First-principles data

Crystal & Symmetry & Case & Theory & Remark & Density of states within about 0.4 eV of the Fermi level [states/eV per atom] \\
\hline
AlRh$_3$ & #139 & Ge$_{Al}$, 1/8 substitution & hybrid DFT (HSE06) & - & 0.493 \\
Au$_3$Sr$_7$ & #186 & - & mBEEF & - & 0.795 \\
NiRu$_2$Sc$_3$ & #123 & neutral Sc$_{Ru}$, 24-site supercell & DFT-PBEsol & doubtful & 0.501 \\
AgCa$_2$Ge$_3$Zn$_4$ & #115 & neutral V$_{Ge}$ (5-fold site), 30-site supercell & DFT-PBEsol & - & 0.267 \\